Q: What does DFT (LDA) give for intermetallic SrLi9Co2 (space group No. 191) (remark: doubtful: it includes the strain energy of another functional's geometry)?
A: The energy of formation is 0.30 eV per atom.

Task: estimate the DFT-PBE result for scandium indium nitride (ScInN2) (space group No. 25) ((001)-plane biaxial strain: +0.75%) (remark: doubtful).
Answer: hole mass (harmonic mean over directions) 0.488 m_e